Simulation summary

DFT-r2SCAN run on BaHf8C4O8 (space group P-3m1) finished: bulk modulus = 104 GPa
DFT-r2SCAN run on AgAu3Cu4 (space group I4/mmm, no. 139), (100)-oriented surface finished: surface energy = 1.27 J m-2
DFT-r2SCAN run on Ag2Al4Ti3 (space group I4/mmm, no. 139) finished: magnetic moment per atom = 0.00 μ_B/atom
DFT-r2SCAN run on In9Nd11Ni4 (space group Cmmm, no. 65) (remark: 4f moments left out) finished: magnetic moment per atom = 0.00 μ_B/atom
DFT-HSE06 run on Bi31GdO16Se32 (space group P1, no. 1) finished: theoretical band-gap energy = 1.04 eV
r2SCAN+rVV10 run on F8S (space group Cmcm, no. 63) finished: V/N = 12.9 Å³ per atom
DFT-r2SCAN run on Pt2Ga3 (space group P-3m1), elements: metals finished: lowest antisite pair formation energy = 1.69 eV
HSE06+D3 run on Ga2SiTe (space group I-42d, no. 122) finished: ΔE_f = -0.16 eV/atom
r2SCAN+rVV10 run on K2Zn13Se14 (space group P-4m2) finished: V/N = 23.0 Å³ per atom
band alignment in G0W0 (on r2SCAN's bands) run on AsHoO4 (space group I41/a, no. 88), (001)-oriented surface (remark: 4f levels left out) finished: ionization energy (G0W0) = 9.43 eV, one-shot GW electron affinity at the most stable facet = 2.38 eV
r2SCAN+rVV10, with faces that a learned potential relaxed and DFT didn't run on Ga36La37 (space group Immm, no. 71) finished: nanoparticle formation energy ΔE_f at a size of 5 nm, using slab models relaxed only with a machine-learned interatomic potential = -0.451 eV/atom
DFT-r2SCAN run on Cs3LiMo6Se8 (space group P-1, no. 2) finished: V/N = 26.1 Å³ per atom